First-principles data

Cr2AsPS8 (Cm, monoclinic) by HSE => largest local magnetic moment (spin contribution) 3.010 μB
SnTaTi2 (P42/mmc, tetragonal), neutral Ta vacancy (V_Ta), periodic cell with 32 atoms by LDA => DOS within ~0.4 eV of EF 1.361 states/eV per atom
In5Ge (Cmmm, orthorhombic) by MACE-MPA-0 (machine-learned potential) => formation enthalpy 0.1 eV/atom
Ag4Sc5Si (P4/mmm, tetragonal) by HSE => atomic volume 20 A^3/atom
scheelite-type lutetium orthovanadate (I41/a, tetragonal) by HSE => ρ 7.005 g/cm3, average nearest-neighbor distance 1.815 Å, lattice parameter a 4.982 Å, length of lattice vector c 11.07 Å, average distance from Lu to its 8 nearest neighbors 2.339 Å; vs measured: LuVO4 (zircon-type, I41/amd): density 6.266 g/cm³ (single crystal, 296 K, X-ray density, single-crystal X-ray diffraction)
ZnRu3Si2 (P4/mmm, tetragonal), (101) surface, 11.1 Å slab by vdW-DF-C09 (remark: doubtful) => DOS within ~0.2 eV of EF 0.650 states/eV per atom
AlGaNAs (P2221, orthorhombic), (110) surface, 7.1 Å slab by TM => conduction band minimum below the vacuum level 4.2 eV
Ru2PuSi2 (I4/mmm, tetragonal), (100) surface, 4.1 Å slab by HSE => calculated electronic band gap 0.0 eV
wurtzite-stannite copper cadmium germanium selenide, (110) surface, 10.4 Å slab by PET-OMat-S (machine-learned potential) => surface energy per unit area 0.2 J/m^2
CrIr2Zn (P4/mmm) by MS-B86bl => DOS within ~0.2 eV of EF 0.644 states/eV per atom, mean Fermi velocity ⟨vF⟩ 5.151 10⁵ m/s
CoW (R-3m, rhombohedral), (11-20) surface, 4.0 Å slab by GGA-PBEsol => electron work function 4.2 eV
Ni6HfSi4 (P-6m2, hexagonal), neutral Ni on the Si site (Ni_Si) (9-fold site), periodic cell with 33 atoms by r²SCAN => average outward breathing displacement of the defect's nearest neighbours 0.055 Å, displacement d_max of the most displaced host atom 0.061 Å
Sn2Sc5Sb (I4/mcm, tetragonal), neutral Sc vacancy (V_Sc) (11-fold site), periodic cell with 32 atoms by GGA-PBEsol (remark: doubtful: the average over energy may be far from the value at the Fermi level itself, and can even change the other way) => DOS within ~0.4 eV of EF 1.103 states/eV per atom
V2ScLaO8 (I-4m2, tetragonal) by GGA-PBEsol => me* 1.14 mₑ
TlFeS2 (C2/m) by r2SCAN+rVV10 (remark: not the ground state; doubtful: the cells may be in different spin or electronic states, so their differences needn't come from the stated change) => DOS within ~0.4 eV of EF 0.683 states/eV per atom
Lu2GeSiO7 (Cm, monoclinic), Ga at the Si position (Ga_Si), site fraction 1/4 by MN15 (remark: doubtful) => calculated widest DOS gap near the Fermi level EF 4.319 eV